Computed values

Compound, Space group, Case, Method, Remark, Specific surface energy [J m⁻²]
GaCd2AgO4(100) slab, I-42m, thickness t = 5.1 Å, r2SCAN+D3(BJ), doubtful: it includes the strain energy of another functional's geometry, 1.38